Computed values

formula & system & method & shortest nonbonded distance from F of the adsorbed species to Co of the substrate surface [Å] & largest B-F bond length change, adsorbed minus free molecule [Å] \\
\hline
adsorbed BF$_{3}$ on bare Co(0001) & coverage 1.19 per nm², intact & r2SCAN+rVV10 & 3.03 & 0.005 \\